Q: What does RPBE-D3(0) on r²SCAN+rVV10 geometries give for single Ar atom on free-standing 1H-MoS2 (monolayer), two S vacancies, one per face, at the shortest possible distance (remark: r2SCAN+rVV10 missed its lab check on the few such cases measured; bonds of the sheet break open; new bonds form within the sheet; partly strain, at r2SCAN+rVV10's lattice constant)?
A: The energy relative to the free gas (at the transition state for passing through) is 6.77 eV and the barrier to pass through the sheet from its physisorption well is 6.91 eV.

Q: What does HSE06-D3(BJ) on r²SCAN+rVV10 geometries give for a single H2 molecule on free-standing pristine H-phase WS2 monolayer (remark: r2SCAN+rVV10 missed its lab check on the few such cases measured; the gas bonds to the opening on its way, and may stay there; the molecule splits and forms again on the way; partly strain, at r2SCAN+rVV10's lattice constant)?
A: The energy relative to the free gas (at the transition state for passing through) is 5.15 eV.

Task: estimate the HSE06-D3(BJ) on r²SCAN+rVV10 geometries result for a single O2 molecule on a free-standing h-BN monolayer containing a ten-atom hole of two fused rings, with one H on each of its 8 rim atoms (relaxed defect asymmetric between its two sides, one designated the upper) (remark: r2SCAN+rVV10 missed its lab check on the few such cases measured; bonds of the sheet break open; the molecule pulls one of the sheet's atoms from its place; one such state, which may not be the lowest).
Answer: energy relative to the free gas (chemisorbed) -2.04 eV

Task: estimate the RPBE-D3(0) on r²SCAN+rVV10 geometries result for one Ne atom on suspended graphene containing a double vacancy with its 4 rim C atoms replaced by N (remark: r2SCAN+rVV10 missed its lab check on the few such cases measured; partly strain, at r2SCAN+rVV10's lattice constant).
Answer: energy relative to the free gas (at the transition state for passing through) 3.26 eV and barrier to pass through the sheet from its physisorption well 3.31 eV